{"formula": "bare Al(111)", "case": "band of the symmetric Si-C stretch of CH3 bonded to Si (one mode per cell) at the reacting site after the step SiMe3* → SiMe2* + Me* (earlier: SiMe3(NMe2) dissociates at its bond to NMe2), 1.1 nm² cell", "xc": "rev-vdW-DF2", "remark": "such values missed their lab check in r2SCAN+rVV10; the product may have lower forms", "harmonic wavenumber [cm-1]": 596}
{"formula": "tetragonal SrTiO3", "sg": "I4/mcm, no. 140", "case": "Zn substituting for Ti (Zn(Ti)), total magnetic moment 1 μB for q = -1 and 0 μB for q = -2", "xc": "DFT-HSE06", "remark": "one charge is never the lowest (negative U); depends on the cell's size; may include a distortion of the host itself; such energies were too low in their lab check", "vertical emission energy if radiative (electron capture at charge -1) [eV]": 1.57, "vertical photoionization energy (hole release from charge -1) [eV]": 1.78}
{"formula": "isolated W adatom on W(110) with in-surface Ag at a concentration of 1/4 ML", "xc": "DFT-PBEsol", "remark": "not checked against measurements; the added element's arrangement is assumed", "barrier for exchange with a surface atom [eV]": 1.951}
{"formula": "AlCpCl adsorbed on Al-terminated NiAl(100)", "xc": "rev-vdW-DF2", "remark": "this method missed its lab check; an adsorbate's ring lies on the surface, and has nearly left its metal", "formation energy (against Al(s), CH4(g), HCl(g) and H2(g)) [eV]": 2.23}
{"formula": "bare, unpassivated (10-10) GaN", "case": "Al atom (bonded to O and 2 C, and to N of the surface) of intact adsorbed AlMe2(OiPr), adsorbed at a surface density of 1.01 × 10¹⁴ per cm²", "xc": "r2SCAN on r2SCAN+rVV10 geometries", "remark": "at best metastable, as a reacted form is lower", "Bader charge of Al (ground state) [e]": 2.35, "Bader charge of Al (with the core hole, counting its charge) [e]": 2.52, "adsorbate's gain of Bader electrons with the core hole (which overstates the charge transfer)": 0.24}
{"formula": "an O vacancy in amorphous In-Si-Zn oxide (In:Si:Zn = 3:1:2)", "case": "Fermi level at the conduction band minimum, against ½O2", "xc": "DFT-r2SCAN", "remark": "a learned potential made the glass; not checked against measurements; some of its traps are shallow in r2SCAN, and may ionise in a larger cell", "standard deviation over sites of the formation energy (charge 0) [eV]": 0.71}
{"formula": "cleavage of Si3H8* into SiH3SiH2SiH2* and H* on NiSi(111) with Ni/Si termination and 1.9 preadsorbed Cp per nm²", "case": "cell cross-section 1.54 nm^2", "xc": "RPBE//rev-vdW-DF2", "remark": "not checked against measurements", "reaction energy (each species adsorbed separately) [eV]": -1.27}
{"formula": "F diffusion away from the bulk at the Si-terminated IrSi(011) surface", "case": "b<a<c axes, F at 1.3 atoms per nm², from the minimum-energy site in the 0–2.15 Å depth range to the minimum-energy site at the surface", "xc": "rev-vdW-DF2", "remark": "not checked against measurements; a host atom moved far off its site; the saddle leads to a state with a displaced host atom", "overall barrier (without zero-point energy) [eV]": 1.47, "zero-point correction to the barrier [eV]": -0.01, "rate prefactor (300 °C) [s⁻¹]": 3.6e+12}